When one Ru adatom on Ru(0001) with substitutional Mn at x = 0.25 in the first atomic layer is calculated with r²SCAN+rVV10 (remark: not checked against measurements; the added element's arrangement is assumed), the hopping diffusion barrier in the easiest direction is 0.900 eV.

We ran RPBE on a single Cu adatom on the Ta(110) surface whose outermost layer is one-quarter Pd (remark: not checked against measurements; the added element's arrangement is assumed) and found that its hopping diffusion barrier in the easiest direction is 0.424 eV.

We ran RPBE on a single Co adatom on Mo(110) with Al in a quarter of its top layer (remark: not checked against measurements; functionals disagree on its spin; the added element's arrangement is assumed) and found that its hopping diffusion barrier in the easiest direction is 0.660 eV.

We ran r²SCAN+rVV10 on a single Mo adatom on Cu(111) with a quarter monolayer of N (remark: not checked against measurements; the adatom is metastable, as it's lower once it enters or rearranges the surface; it may sink or react before it hops; the added element's arrangement is assumed) and found that its hopping diffusion barrier in the easiest direction is 2.083 eV.

When a single Mo adatom on the W(110) surface whose outermost layer is one-quarter Al is calculated with GGA-PBEsol (remark: not checked against measurements; the added element's arrangement is assumed), the hopping diffusion barrier in the easiest direction is 1.606 eV.

We ran RPBE on a single Ru adatom on the Rh(110) surface (remark: the same calculation in r2SCAN+rVV10 missed its lab check on barriers; functionals disagree on its spin) and found that its hopping diffusion barrier in the easiest direction is 0.505 eV, its hopping diffusion barrier in the second easiest direction is 1.410 eV and its barrier for exchange with a surface atom is 0.644 eV.

When an isolated Pt adatom on the bare TiN(100) surface is calculated with RPBE (remark: the same calculation in r2SCAN+rVV10 missed its lab check on barriers; the program warned about an electronic state), the hopping diffusion barrier in the easiest direction is 0.145 eV.

When a single Fe adatom on Si(111), with one H on each top Si atom is calculated with rev-vdW-DF2 (remark: the same calculation in r2SCAN+rVV10 missed its lab check on barriers; the adatom is metastable, as it's lower once it enters or rearranges the surface; it lies within the top layers, so is no ordinary adatom), the hopping diffusion barrier in the easiest direction is 0.854 eV.

We ran rev-vdW-DF2 on an isolated Ru adatom on clean Ta-terminated θ-TaN(0001) (remark: the same calculation in r2SCAN+rVV10 missed its lab check on barriers) and found that its hopping diffusion barrier in the easiest direction is 0.423 eV.